DFT results

monoclinic Ag2Cu3NiSn2 (Pm, #6), -3.6% biaxial strain in the (001) plane | DFT-PBE | near-Fermi-level density of states (DOS, window half-width ≈ 0.2 eV): 0.342 states/eV per atom | ΔE vs. the undeformed cell: 13.09 meV atom⁻¹ | average in-plane stress (σxx + σyy)/2 (tensile > 0): -2.739 GPa
tetragonal MgSnO2 (P4mm, #99) | DFT (LDA) | CBM effective mass: 0.51 m_0
rhombohedral ZnMnSSe (R3m, #160) | DFT-PBEsol (remark: not the ground state) | near-Fermi-level density of states (DOS, window half-width ≈ 0.2 eV): 0.335 states/eV per atom | Fermi-surface average of vF: 3.187 10⁵ m/s | spin polarisation of the electronic states near the Fermi level: 11.69 % | largest local spin magnetic moment μ_spin: 4.102 Bohr magnetons
tetragonal Ni3CuAl4 (P4/mmm, #123) | PET-OMat-S (machine-learned potential) (remark: without LO-TO splitting) | highest phonon wavenumber at q = 0 (without LO–TO splitting): 347 1/cm